First-principles data

compound & symmetry & theory & mean distance from Cl to its 22 nearest neighbours [Å] \\
\hline
Ca4Bi4O8ICl3 & Cm & DFT-HSE06 & 3.761 \\